DFT results

Calculations on the breaking of the silicon-silicon bond in Si(SiH₃)(OH)₂-SiH₃ (a molecular model of silicon) by the HF₂⁻ ion in water (6 extra explicit H2O, [etchant] = 1 M, associative pathway) with ωB97M-V/SMD//B3LYP-D4 (remark: this method missed its lab check) yield an electronic energy of the product complex relative to the separated reactants of -161.8 kJ/mol.